At the r2SCAN+SOC level, a (110)-oriented InAg₂Zr surface in #225 (9.5 Å slab) shows a density of states within about 0.2 eV of the Fermi level of 0.629 states/eV per atom.
At the TASK level, a vanadium dopant on a molybdenum site (site 2 of 2) in β-magnesium molybdate in #12 (site fraction 1/4) shows a net spin moment of the cell of 1 μB and a largest spin moment on one atom of 0.444 μB.